Crystal & System & Theory & Remark & Average Nb polar off-centering along a [Å] & Average Nb polar off-centering along b [Å] & c component of the average Nb polar displacement [Å] \\
\hline
perovskite-type KNbO$_{3}$ & (111) epitaxial film at a biaxial misfit strain of 0%, R3m phase, pseudocubic axes chosen so that a ≤ b ≤ c & DFT (LDA) & not checked against measurements; functionals give different space groups & 0.074 & 0.080 & 0.082 \\